Calculated properties

r2SCAN+rVV10 predicts that a surface Ir atom (bonded to H and 9 Ir; level with the adsorbate-free surface's top heavy atom; one of 2 alike) beside reacted SiH2Cl2 (split into Cl2Si (on Ir) and 2 × H (on Ir)) on bare Ir(111) (coverage 0.98 per nm²) (remark: other products may be lower) has a bond length Ir-H of 1.87 Å, a shortest bond length Ir-Ir of 2.63 Å and a longest bond length Ir-Ir of 2.76 Å.